First-principles data

| Crystal | Case | Theory | Remark | Result |
|---|---|---|---|---|
| second Si–N cleavage intermediate of SiF$_{3}$-N(SiH$_{3}$)$_{2}$ (SiN_x cluster model) in water with OH⁻ as the attacking species | 4 further explicit waters, etchant at 1 mol/L, associative path; at this point: adduct | B3LYP-D4/C-PCM | - | distance between the central Si and the leaving N 1.753 angstrom; Si–O distance to the incoming group 1.668 angstrom; ∠(new bond, bond to LG) 124 ° |
| gas-phase abstraction step [Ni(dmap)2] + CH$_{3}$ → [Ni(CH$_{3}$N(CH$_{2}$)CH$_{2}$CH(CH$_{3}$)O)(dmap)] + CH$_{4}$ | dmap: 1-dimethylamino-2-propoxide | ωB97M-V//ωB97X-D3(BJ) (ωB97X-V for some structures) | this method missed its lab check on transition metals' reaction enthalpies; spin-contaminated | molar reaction enthalpy Δ$_{r}$H at T = 298 K -57.3 kJ/mol; Gibbs free energy of reaction at 100 °C and 1 bar -63.7 kJ/mol; Gibbs free energy of reaction at 200 °C and 1 bar -64.7 kJ/mol; Gibbs free energy of reaction at 300 °C and 1 bar -65.6 kJ/mol; Gibbs free energy of reaction at 400 °C and 1 bar -66.3 kJ/mol |
| Ru(0001) with no preadsorbed species | band of the C-O stretch of CO bonded to Ru (mixed with the C-O stretch of CO bonded to W; one mode per cell) at the reacting site before the step W(CO)5* → W(CO)4* + CO* (earlier: W(CO)6 dissociates at its bond to CO), 1.0 nm² supercell | r2SCAN+rVV10 | - | d$_{avg}$ of the bonds involved in the stretching mode 1.152 angstrom; interatomic force constant along the bond axis, from the Cartesian Hessian 97.1 eV/Å² |
| ZrO$_{2}$ (polar orthorhombic, No. 29) doped with Zn and W on 6.25% and 6.25% of the cation sites respectively | σ = 0, Zr$_{28}$Zn$_{2}$W$_{2}$O$_{64}$ SQS (one configuration), lowest path found for P reversal of 32 f.u., no constraint on the path | PBEsol | not checked against measurements | polarization switching barrier 15.0 meV per formula unit |
| free-standing (101) slab of tetragonal (P42/nmc) ZrO$_{2}$ with 6 cation layers | indexed on a 3.6 × 3.6 × 5.2 Å cell, with 2 H2O taken up on each face, doped with 2 La for Zr and 1 O vacancy per 45 Å² cell, dopants in the outermost cation layer | one-shot HSE06 on r2SCAN+rVV10 orbitals and geometries | not checked against measurements; includes a lasting rearrangement of the host; sensitive to the arrangement of H; the k-mesh can miss a band edge | ionisation potential of the dopant-side surface 6.73 eV; ionization energy at the surface far from the dopants 7.32 eV; E$_{EA}$ at the dopant-side face 1.15 eV; electron affinity of the far surface 1.74 eV; theoretical band-gap energy (counting any surface states) 5.58 eV |
| α-cristobalite SiO$_{2}$(101) with a single-silanol density of 4.9 nm⁻² | reaction O-SiH(NMe2)(OH)* + H2O → O-SiH(OH)2* + HNMe2 (co-reactant's ligand exchange; following O-H* + SiH(NMe2)3 → O-SiH(NMe2)2* + HNMe2 and then O-SiH(NMe2)2* + H2O → O-SiH(NMe2)(OH)* + HNMe2; the grafted Si is bonded to one O of the surface), 1.63 nm² surface cell | RPBE//r2SCAN+rVV10 | r2SCAN+rVV10 missed its lab check on barriers; a higher saddle may lie on the way; the by-product is still bonded | reverse barrier from the adsorbed products 0.29 eV |
| bare (100)-oriented copper surface | surface Cu atom (bonded to H and 8 Cu, and to Si of the adsorbate; 0.1 Å above the adsorbate-free surface's top heavy atom) beside reacted SiH2Cl2 (split into ClH2Si (on Cu) and Cl (on Cu)), adsorption density 0.99 nm⁻² | r2SCAN ΔSCF on r2SCAN+rVV10 geometries | its lab check passed, but had no case like this; other products may be lower | Cu 2p3/2 core-level binding energy relative to E$_{F}$ (calibrated against one experimental peak) 933.02 eV; copper 2p3/2 core-electron binding energy shift (ΔCEBE) from the same level in the substrate 0.21 eV; Cu 2p3/2 CLS in the initial-state approximation, relative to the substrate peak 0.14 eV; Cu 2p3/2 core-level shift from the substrate line (final-state part only) 0.07 eV |
| a-In-Ga-O (cation ratio In:Ga = 2:1) | In atom (bonded to 6 O; 3.59 Å from the defect) at an O vacancy (charge 0; the missing O was bonded to 2 In and 1 Ga; nearest metals Ga at 1.6 Å, In at 1.9 Å, In at 2.6 Å, Ga at 3.1 Å and In at 3.6 Å) | r²SCAN | not checked against measurements; a learned potential made the glass; with the core hole its sign may differ | initial-state indium 1s core-electron binding energy minus its mean value in the film without defects -0.02 eV; initial-state In 1s core-level binding energy shift relative to the same atom in the defect-free structure -0.09 eV |